Calculated properties

WCd6 (space group Fm-3m) / r²SCAN / density of states within about 0.2 eV of the Fermi level 0.532 states/eV per atom / shear modulus (Hill average) 37.38 GPa / Young's modulus (Hill average) 98.17 GPa / elastic constant C11 116.7 GPa / elastic constant C12 73.04 GPa / elastic constant C44 53.58 GPa
tetragonal BiY₂C₂ (space group No. 139) / r²SCAN / density of states within about 0.2 eV of the Fermi level 0.297 states/eV per atom